{"compound": "Pt₁₁Ge₆", "space_group": "Amm2", "system": "(231) slab", "method": "DFT-PBEsol", "surface energy [J/m2]": 1.4}
{"compound": "Li₂HgSnSe₄", "space_group": "Pmn2₁", "method": "r2SCAN+rVV10", "shear modulus [GPa]": 13, "Young's modulus [GPa]": 34}
{"compound": "Hf₂Sb", "space_group": "C2/m", "system": "neutral point defect Vac_Hf", "method": "DFT-r2SCAN", "change of the net moment by a vacancy [μB]": 0.00}
{"compound": "RbMo₂O₄F₅", "space_group": "Pnma", "method": "HSE06+D3", "calculated least direct gap [eV]": 4.65, "calculated band gap with spin-orbit coupling [eV]": 4.63, "density [g/cm³]": 3.88, "energy above competing phases [meV/atom]": 34}
{"compound": "Nb₂PS₂", "space_group": "P6₃/mmc", "method": "r2SCAN+rVV10", "magnetic moment [μB/atom]": 0.0}
{"compound": "LiZrTiTaC₂S₂", "space_group": "P6₃mc", "system": "(0001) slab", "method": "DFT-r2SCAN", "surface energy [J/m2]": 0.8}
{"compound": "Ta₁₂V₄AsS₃", "space_group": "P4mm", "method": "a learned potential, on a structure that the potential relaxed and DFT didn't", "volume by a learned potential, on a structure that it relaxed and DFT didn't [Å³ per atom]": 16.69, "formation energy by a learned potential, on a structure that it relaxed and DFT didn't [eV per atom]": -0.340, "energy above rivals by a learned potential, on a structure that it relaxed and DFT didn't [meV per atom]": 108}
{"compound": "MgZn₃(NH₂)₄F₄", "space_group": "P1", "method": "DFT-HSE06", "calculated band gap [eV]": 5.0}